{"formula": "α-quartz SiO2", "sg": "P3221", "case": "interstitial Ag, charge +2, spin 1/2, about C2 symmetry, nucleus: Si with 4 O at 1.58 to 1.69 Å, 2.89 Å from the atom with the most spin, mean of 2 alike", "xc": "HSE06", "remark": "the isotropic part lacks core polarization", "²⁹Si principal hyperfine coupling constant (smallest in magnitude) [MHz]": 5.21, "intermediate-magnitude principal value of the ²⁹Si hyperfine tensor [MHz]": 5.63, "largest-magnitude principal component of A(²⁹Si) [MHz]": 6.63}
{"formula": "4H-SiC", "case": "F at the C position neighboring B at the C position, 4H polytype, charge +1, spin 1/2, on the quasi-cubic site of C and the quasi-cubic site of C, about C1 symmetry, nucleus: Si with 4 C at 1.87 to 1.89 Å, 2.91 Å from the atom with the most spin", "xc": "HSE06", "remark": "this charge is never the stable one; the isotropic part lacks core polarization", "²⁹Si principal hyperfine coupling constant (smallest in magnitude) [MHz]": -29.3, "intermediate-magnitude principal value of the ²⁹Si hyperfine tensor [MHz]": -30.3, "largest-magnitude principal component of A(²⁹Si) [MHz]": -35.4}
{"formula": "diamond cubic Si", "sg": "Fd-3m", "case": "substitutional Cr, charge -1, spin 3/2, about C3v symmetry, nucleus: Si with 4 Si at 2.34 to 2.36 Å, 5.86 Å from the atom with the most spin, mean of 3 alike", "xc": "HSE06", "remark": "the isotropic part lacks core polarization", "²⁹Si principal hyperfine coupling constant (smallest in magnitude) [MHz]": -2.74, "intermediate-magnitude principal value of the ²⁹Si hyperfine tensor [MHz]": -2.79, "largest-magnitude principal component of A(²⁹Si) [MHz]": -3.53}
{"formula": "β-Si3N4", "sg": "P6_3/m", "case": "N vacancy defect, charge -2, spin 1/2, on the N site with 3 Si at a mean 1.74 Å, about Cs symmetry, nucleus: Si with 3 N at 1.83 to 1.91 Å and 2 Si at 2.47 Å, with the most spin", "xc": "HSE06", "remark": "the isotropic part lacks core polarization", "²⁹Si principal hyperfine coupling constant (smallest in magnitude) [MHz]": -517, "intermediate-magnitude principal value of the ²⁹Si hyperfine tensor [MHz]": -532, "largest-magnitude principal component of A(²⁹Si) [MHz]": -575}
{"formula": "sinoite (Si2N2O)", "case": "N vacancy defect, charge +2, spin 1/2, about C1 symmetry, nucleus: Si with 1 O at 1.59 Å and 2 N at 1.69 to 1.70 Å, with the most spin", "xc": "HSE06", "remark": "this charge is never the stable one; the isotropic part lacks core polarization", "²⁹Si principal hyperfine coupling constant (smallest in magnitude) [MHz]": -212, "intermediate-magnitude principal value of the ²⁹Si hyperfine tensor [MHz]": -213, "largest-magnitude principal component of A(²⁹Si) [MHz]": -299}
{"formula": "zinc-blende SiGe", "sg": "F-43m", "case": "B on Ge's site next to interstitial H, an ordered alloy, charge -1, spin 1/2, about C3v symmetry, nucleus: Si with 1 H at 1.75 Å and 3 Ge at 2.37 Å, with the most spin", "xc": "HSE06", "remark": "this charge is never the stable one; probably depends on the cell's size; the isotropic part lacks core polarization", "²⁹Si principal hyperfine coupling constant (smallest in magnitude) [MHz]": -139, "intermediate-magnitude principal value of the ²⁹Si hyperfine tensor [MHz]": -139, "largest-magnitude principal component of A(²⁹Si) [MHz]": -229}
{"formula": "hafnon (HfSiO4)", "case": "Hf vacancy defect, charge +2, spin 1, about C2 symmetry, nucleus: Si with 4 O at 1.62 to 1.63 Å, 3.38 Å from the atom with the most spin", "xc": "HSE06", "remark": "the state is in doubt; the isotropic part lacks core polarization", "²⁹Si principal hyperfine coupling constant (smallest in magnitude) [MHz]": 1.08, "intermediate-magnitude principal value of the ²⁹Si hyperfine tensor [MHz]": 1.91, "largest-magnitude principal component of A(²⁹Si) [MHz]": 2.01}